PtPd (space group P-6m2); DFT (PBEsol); density of states within about 0.2 eV of the Fermi level 2.030 states/eV per atom; mean Fermi velocity 2.864 10⁵ m/s